| Compound | Symmetry | System | Method | Result | expt. |
|---|---|---|---|---|---|
| InBAs2 | R3m | (11-20) surface, 7.6 Å film | DFT-PBEsol | ionization potential 4.8 eV | - |
| (100) D022 Al3Nb surface | - | film thickness 5.8 Å | DFT-PBEsol | surface energy γ 2.2 J/m² | - |
| LuAlO3 | R3c | - | MACE-MPA-0 (machine-learned potential) | volume per atom 10 Å3/atom | - |
| TaNbC2 | P4/mmm | (110) surface, 4.4 Å film | DFT-PBEsol | surface energy γ 1.9 J/m² | - |
| AlNaSi | P4/nmm | neutral missing Na atom, vs. pure elements, 24 atoms/cell | BLYP | defect formation energy 0.9 eV | - |
| D023 Al3Hf | - | Hf-site Zr, 25% Zr substitution | DFT-PBEsol | electronic density of states near the Fermi level (within about 0.4 eV) 0.300 states/eV per atom | - |
| (110) zincblende AlAs surface | F-43m | film thickness 10.0 Å | DFT (r2SCAN) | ionization potential 5.6 eV | AlAs (F-43m): ionisation energy 6 eV |
| (110) β-GaN surface | - | film thickness 15.9 Å | Tersoff (force field) | surface energy γ 2.0 J/m² | - |
| LiAlS2 | R3m | - | DFT-PBE | calculated largest energy gap near the Fermi level 1.651 eV; calculated gap between the highest occupied and lowest unoccupied levels 1.651 eV | - |
| (110) ZB InP surface | - | film thickness 6.2 Å | PBE+D3 | ionization potential 5.1 eV | ionisation energy 5.69 eV (zincblende, (110) face, 300 K, photoemission) |
| (11-20) SnAgAu2 surface | P-6m2 | film thickness 4.2 Å | PET-OMAD-S (machine-learned potential) | surface energy γ 0.8 J/m² | - |
| (11-20) AlNaSSe surface | R3m | film thickness 9.0 Å | DFT (LDA) | calculated Eg (direct) 1.786 eV | - |